## α-cristobalite SiO2(101) with 4.9 single silanols per nm², surface O atom (bonded to H and Si, and to Hf of the adsorbate; level with the adsorbate-free surface's top heavy atom) beside the adsorbed product of the step O-HfCl(OH)2* + H2O → O-Hf(OH)3* + HCl (earlier: HfCl4 binds at O-H and loses Cl as HCl, then H2O replaces the grafted group's Cl with OH, releasing HCl (twice)), coverage 0.61 per nm²
HSE06 ΔSCF on r2SCAN+rVV10 geometries results
remark: its lab check passed, but had no case like this; the product may have lower forms
oxygen 1s ionisation energy referred to the adsorbate-free surface's vacuum level after calibration against a single measured line: 539.70 eV
binding energy offset of the oxygen 1s photoemission peak from the substrate's own peak: 1.75 eV

## non-crystalline In–Ga–Zn oxide with [In]:[Ga]:[Zn] = 4:2:3, O atom (bonded to 1 Ga and 2 Zn; to 1 In, 1 Ga and 1 Zn without the defect; 1.48 Å from the defect) at interstitial H (charge -1; as a hydroxyl; nearest metals Zn at 2.4 Å, Zn at 2.6 Å, Ga at 2.7 Å, In at 2.8 Å and In at 2.8 Å)
HSE06 on r2SCAN geometries results
remark: such values missed their lab check; a learned potential made the glass; metals trap two of the electrons, and in HSE06 such forms are almost never as stable as charge +1
¹⁷O quadrupole coupling C_Q (eQV_zz/h): 4.03 MHz

## a-HfO2 with an OH site density of 6.7 sites/nm², reaction Si(nPr)(OMe)3 → Si(nPr)(OMe)2* + OMe* (with further changes of bonds; Si(nPr)(OMe)3 = trimethoxy(propyl)silane), supercell area 1.19 nm², p_gas = 10 Pa
transition-state theory on optB88-vdW//r2SCAN+rVV10 results
remark: r2SCAN+rVV10 missed its lab check on sticking probabilities; a lower path may exist; one patch of a glass that a learned potential made; with estimated vibrations
log10 of the first-order rate constant for reaction of the adsorbed species, in s⁻¹, at 250 °C: 2.5

## 5-atom Rh cluster on bare Ti-terminated TiN(111), most stable isomer lying flat on the surface
DFT (PBEsol) results
remark: includes a change of the slab's own moment; the slab's magnetism may be an artefact
minimum intra-cluster Rh-Rh bond length: 2.90 Å
minimum distance to surface Ti atoms: 2.34 Å
sum of the Bader charges of the cluster atoms: -4.65 e
ms of the cluster (Hirshfeld, net): 0.0 μB
energy to detach the cluster from the support with its shape held frozen (positive if bound): 28.88 eV

## the fourth transition state in the aqueous cleavage of the Si-N bond of Si(NH2)3-NHSi(OH)3 (a cluster model of silicon nitride) by OH⁻, 3 further explicit waters, etchant at 1 mol/L, associative path; at this point: H transfer
ωB97M-V/SMD//B3LYP-D4 results
Wiberg bond index (WBI) for the Si-N bond to the departing group: 0.44
IAO-derived charge of the silicon center: 1.72 e
IAO charge on the leaving N: -0.95 e

## Hf(NEt2)4 adsorbed on hydroxylated anatase TiO2(001), with 4.7 terminal OH per nm², coverage 0.39 per nm², intact
r2SCAN+rVV10 results
remark: not checked against measurements; the gap nearly closes, so it's sensitive to the cell and method; the real surface's reconstruction is left out; at best metastable, as a reacted form is lower in r2SCAN+rVV10
adsorption energy E_ads (negative = exothermic): -1.05 eV

## the 180° domain wall on (100) in polar orthorhombic (Pca21) Hf0.5Zr0.5O2, with the tetragonal pattern reversed and the polar layers shifted by half a cell, cations ordered in planes that alternate along c
r2SCAN meta-GGA results
remark: not checked against measurements; the cell's two walls differ
domain wall energy: 818.1 mJ/m²
domain-wall migration barrier for a one-step shift of the whole wall, with O staying in its cation tetrahedron: 290.0 mJ/m²

## dissociation of adsorbed NbBr5 into NbBr4* and Br* on Si-terminated NbSi2(10-12)
harmonic transition-state theory on RPBE//rev-vdW-DF2 results
remark: it probably has a faster way to split
log₁₀ of the forward rate constant kf (s⁻¹) at 200 °C: 11.5
log₁₀ of the forward rate constant kf (s⁻¹) at 300 °C: 11.7
log₁₀ of the forward rate constant kf (s⁻¹) at 400 °C: 11.8
log10 of the reverse rate constant in s⁻¹ at 300 °C, per site at unit coverages: 2.4
log10 of the reactive uptake coefficient per gas-surface collision at T = 300 °C: 0.0